{"compound": "monoclinic ZrO2(001) hydroxylated to 7.5 bridged OH groups/nm²", "system": "surface O atom (bonded to 2 Zr, and to Hf of the adsorbate; 0.1 Å below the adsorbate-free surface's top heavy atom; one of 2 alike) beside the adsorbed product of the step O-H* + O-Hf(NEtMe)3* → (O)2Hf(NEtMe)2* + HNEtMe (earlier: Hf(NEtMe)4 binds at O-H and loses NEtMe as HNEtMe), coverage 0.93 per nm²", "method": "r2SCAN on r2SCAN+rVV10 geometries", "remark": "the product may have lower forms", "Bader charge of O (ground state) [e]": -1.27, "Bader charge of O (with the core hole, counting its charge) [e]": -0.79, "range of the initial-state O 1s shifts over the like atoms (highest less lowest) [eV]": 0.08}
{"compound": "4H-silicon carbide", "system": "Be substituting for Si paired with Ga substituting for Si, 4H polytype, charge 0, spin 1/2, on the hexagonal site of Si and the hexagonal site of Si, about C1 symmetry, nucleus: Ga with 4 C at 1.97 to 2.09 Å, part of the defect, 3.57 Å from the atom with the most spin", "method": "r2SCAN on HSE06 geometries", "remark": "not fully relaxed; probably depends on the cell's size; the isotropic part lacks core polarization; in a test radical the isotropic part was over 25% off the all-electron value", "isotropic ⁶⁹Ga hyperfine coupling a [MHz]": -32.3, "axial ⁶⁹Ga hyperfine coupling b (A∥ = a + 2b) [MHz]": 4.83}
{"compound": "additional O atom in a-Ni60Nb40", "system": "in one cell, at the most stable site, with nearby atoms Nb 2.14, Nb 2.18, Nb 2.25, Nb 2.26, Nb 2.26, Nb 2.72 Å away, without zero-point energy", "method": "PBEsol on rescaled r2SCAN geometries", "remark": "not checked against measurements; a most stable site has a host atom moved to another place, and a lower one may have been missed; a learned potential made the glass", "solution energy at the most stable site (per atom, from triplet O2 gas) [eV]": -3.81}
{"compound": "hydroxylated m-HfO2(-111) with 2.3 terminal and 2.3 bridging OH groups per nm²", "system": "band of the bend of OH bonded to two Hf (the higher in wavenumber of 2 such; 2 modes per cell) at the reacting site after the step O-H* + MoOCl4 → O-MoOCl3* + HCl, 1.3 nm² cell", "method": "r2SCAN+rVV10", "remark": "such values missed their lab check in r2SCAN+rVV10; other bonds also changed, which the equation doesn't show; the product may have lower forms", "harmonic wavenumber (intensity-weighted mean) [cm-1]": 978, "harmonic wavenumber with D in place of H [cm-1]": 718}
{"compound": "aqueous cleavage of the Si-O bond of SiF3-OAl(OH)3⁻ (a cluster model of a silicate of Al) by acid hydrolysis with H3O⁺", "system": "3 further explicit waters, etchant at 1 mol/L, associative path", "method": "LC-ωPBE-D3(BJ)/SMD//B3LYP-D4", "remark": "this method missed its lab check; includes the metal's uptake of water; the metal may hold too few waters; forms with a further bridge, which can be much lower, were left out", "Gibbs energy of the product complex relative to the separated reactants (25 °C) [kJ/mol]": 8.5}
{"compound": "layered hexagonal (held flat) AlN with Ca on 2.08% of the cation sites and O on 2.08% of the anion sites", "system": "stress-free, one quasi-random Al47CaN47O cell", "method": "HSE06 on r2SCAN+rVV10 geometries", "remark": "this method missed its lab check", "theoretical band gap (counting any defect levels) [eV]": 4.6}
{"compound": "6-atom Mn cluster on β-Si3N4(10-10) with 4.5 NH2 and 4.5 NH per nm²", "system": "lowest form found, unreacted with the surface", "method": "HSE06+D3(BJ)//r2SCAN+rVV10", "remark": "the same calculation in r2SCAN+rVV10 missed its lab check; its magnetic state differs between methods", "binding energy per atom against isolated adatoms (positive if bound) [eV]": 0.83, "binding energy per atom against free atoms (positive if bound) [eV]": 1.45}
{"compound": "reaction In(SiCl3)Cl2(g) → In(SiCl3)Cl(g) + Cl(g)", "method": "CCSD(T)//ωB97X-D3(BJ)", "remark": "not checked against measurements", "bond dissociation energy at 0 K [eV]": 3.80}